Computed values

We ran r²SCAN+rVV10 on the band of the bend of NH bonded to two Si (mixed with the antisymmetric Si-N stretch of NH bonded to two Si; one mode per cell) at the reacting site after the step N-H* + Hf(OMe)4 → N-Hf(OMe)3* + MeOH on β-phase Si3N4 (0001) surface with areal densities of 6.0 NH2/nm² and 6.0 NH/nm² (1.5 nm² cell) (remark: not checked against measurements; the product may have lower forms) and found that its infrared band strength per cell for out-of-plane polarisation is 12 km/mol.